Computed values

r2SCAN meta-GGA run on Zr3Ni2Zn9 (Immm, No. 71) finished: ε_1 at 633 nm = -1.9, ε″(633 nm) = 16